Calculations on TiWSiGe (space group #25) with PET-OMAD-S (machine-learned potential) yield a softest optical mode frequency at q = 0 (negative if unstable) of 82.98 cm⁻¹.

With TASK, we obtain for PbB2S4 (space group #97) (remark: doubtful) an average electron effective mass of 1.10 m_e.

With r2SCAN, we obtain for InZn3 (space group #166) a resistivity–mean free path product in the basal plane of 6.907 10⁻¹⁶ Ω m² and a c-axis resistivity scaling figure of merit (ρ0λ) of 9.989 10⁻¹⁶ Ω m².

With r2SCAN+rVV10, we obtain for HfSn2SiO6 (space group #146) an a-axis lattice constant of 5.065 Å, a length of lattice vector c of 20.41 Å, a D_calc of 5.933 g/cm3, a nearest-neighbor distance averaged over all atoms of 1.896 Å, a distance from tin to the closest atom in its first coordination shell of 2.142 Å and a longest Sn–X distance (X = first-shell neighbor) of 2.147 Å.

With PBE0+SOC, we obtain for BiGaCd2O6 (space group #146) a volume of 12.1 Å³ per atom.

With rev-vdW-DF2, we obtain for HgN2 (space group #12) a formation energy per atom of 0.03 eV/atom.

Calculations on Na2K3Br5 (space group C2/m) with r2SCAN (remark: without LO-TO splitting) yield an ω_max(Γ) of 154 cm⁻¹.

With PBEsol, we obtain for SrPt2B2C (space group I4/mmm) a mean density of states in a window of roughly ±0.2 eV centred on EF of 0.145 states/eV per atom, a Voigt–Reuss–Hill shear modulus of 78.39 GPa, an isotropic Young's modulus in the Voigt–Reuss–Hill (VRH) scheme of 206.1 GPa, a C11 of 261.1 GPa, a C12 of 161.2 GPa and a C13 of 126.4 GPa.

Calculations on YLiOSe (space group #160) with LDA yield a volume of 16.1 Å³ per atom.

Calculations on GaIn4As3P2 (space group R3m) (at 1 GPa) with r2SCAN yield a softest optical mode frequency at q = 0 (negative if unstable) of 34.57 cm⁻¹.

Calculations on Hf2Na2O5 (space group #12) with r2SCAN (remark: without LO-TO splitting) yield an ω_max(Γ) of 815 cm⁻¹.

With HSE06, we obtain for AlIn5N3P3 (space group #156) a θD from the mean sound velocity of 349.1 K.

Calculations on Sr4Te3 (space group #166) (uniaxial strain ε = -1% along [11-20]) with B3LYP yield a volume of 42.6 Å³ per atom.

Calculations on Na2Mg2AsBi (space group P4mm) with PET-OMat-S (machine-learned potential) yield a C44 of 13.08 GPa, a Poisson's ratio (Hill) of 0.261, a vL (polycrystal) of 3.470 km s⁻¹, a vt (polycrystal) of 1.974 km s⁻¹ and a θD from the mean sound velocity of 218.8 K.

With PBEsol, we obtain for AuKCsP (space group #11) (pressure: 2 GPa) a softest optical mode frequency at q = 0 (negative if unstable) of 43.29 cm⁻¹.

Calculations on ordered In0.6Al0.4As0.2Sb0.8 (space group #160) (pressure: 1.5 GPa) with HSE06 yield a theoretical E_gap of 0.42 eV.

In the lab, NbN (δ, cubic, Fm-3m) at ambient pressure shows a band gap of 0 eV (a metal, no gap). With r2SCAN+rVV10, we obtain for WC-type NbN (pressure: 2.5 GPa) a theoretical E_gap of 0.00 eV.

With Stillinger-Weber (force field), we obtain for Zn3Cd3Se5Te (space group #156) a C44 of 24.05 GPa, a Poisson's ratio (Hill) of 0.292, a vL (polycrystal) of 4.204 km s⁻¹, a vt (polycrystal) of 2.278 km s⁻¹ and a θD from the mean sound velocity of 255.4 K.

Calculations on AlCu2Nb (space group #194) with PBEsol yield a softest optical mode frequency at q = 0 (negative if unstable) of 124.3 cm⁻¹, a ρph(300 K) in the ab plane of 40.08 μΩ cm, an e-ph resistivity at 300 K (I ∥ c) of 18.04 μΩ cm, an e-ph coupling constant of 0.128 and a 300 K electron mean free path of 11.93 nm.

Calculations on SnNbZr (space group #139) with PBEsol yield a volume of 20.7 Å³ per atom.

Calculations on Cu4NiPd (space group #123) with SevenNet-l3i5 (machine-learned potential) yield a Voigt–Reuss–Hill shear modulus of 40.20 GPa, an isotropic Young's modulus in the Voigt–Reuss–Hill (VRH) scheme of 111.2 GPa, a C11 of 246.2 GPa, a C12 of 121.1 GPa, a C13 of 158.5 GPa and a C33 of 151.4 GPa.

With PBEsol, we obtain for Ag2SO2 (space group #43) a volume of 14.3 Å³ per atom.

With HSE06, we obtain for ordered In2STe1.5Se0.5 (space group #1) a softest optical mode frequency at q = 0 (negative if unstable) of 35.21 cm⁻¹.

With WC, we obtain for Hg3ZnMg2Se3Te3 (space group #8) (remark: doubtful: it includes the strain energy of another functional's geometry) a formation energy per atom of -0.51 eV/atom.

Calculations on ordered Mg0.5Cd0.5Te (space group #123) with PBEsol yield a volume of 26.4 Å³ per atom.

With HSE06, we obtain for NiSr2Ge (space group #160) (remark: doubtful: it includes the strain energy of another functional's geometry) a formation energy per atom of -0.39 eV/atom.

With WC, we obtain for HfLu2Au (space group P4/mmm) a volume of 22.4 Å³ per atom.

Experimentally, In2Te3 (F-43m) has a density of 5.78 g/cm³ (300 K). With r2SCAN, we obtain for In2Te3 (space group #109) an a-axis lattice constant of 8.166 Å, a length of lattice vector c of 12.71 Å, a D_calc of 4.801 g/cm3 and a nearest-neighbor distance averaged over all atoms of 2.775 Å.

Calculations on In4CsCl5 (space group #87) with PBEsol yield an average electron effective mass of 0.59 m_e.

With r2SCAN, we obtain for Zn3Cd3MgS7 (space group #160) (at the lattice parameters of MgCd3Zn3Se7) a theoretical minimum vertical band gap of 1.594 eV.

With GW (G0W0 from HSE06), we obtain for AgPO3 (space group #12) (at the lattice parameters of AgAsO3) a theoretical E_gap of 2.83 eV.

With PBEsol+D3, we obtain for Al2Ga4N4SbP (space group #8) a mean density of states in a window of roughly ±0.4 eV centred on EF of 0.103 states/eV per atom.